- low quartz (SiO2), defect pair of an Al-for-Si substitution and an O vacancy defect (AlSi–VO), charge 0, spin 1/2, about C1 symmetry, nucleus: O with 1 Si at 1.60 Å and 1 Al at 1.69 Å, 3.93 Å from the atom with the most spin: r2SCAN on HSE06 geometries (remark: this charge is never the stable one; in a test radical the isotropic part was over 25% off the all-electron value) ¹⁷O isotropic hyperfine coupling constant -16.1 MHz, axial component of the ¹⁷O hyperfine tensor, (A∥ − A_iso)/2 -2.63 MHz
- m-HfO2, N at an interstitial site (N_i), charge 0, spin 1/2, about C1 symmetry, nucleus: O with 4 Hf at 2.16 to 2.25 Å, 2.76 Å from the atom with the most spin: r2SCAN on HSE06 geometries (remark: in a test radical the isotropic part was over 25% off the all-electron value) ¹⁷O isotropic hyperfine coupling constant -15.9 MHz, axial component of the ¹⁷O hyperfine tensor, (A∥ − A_iso)/2 -5.13 MHz